Calculated properties

Crystal; Space group; Theory; Electron density of states mass [m_e]; Effective density of conduction states at 300 K [per cm³]; Distance to the next conduction band [eV]; Hole mass [m_e]; Hole density of states mass [m_e]; Effective density of valence states at 300 K [per cm³]
SnAs2O4; P2_1/c; r²SCAN; 1.7; 5.5e+19; 0.00; 1.1; 2.8; 1.2e+20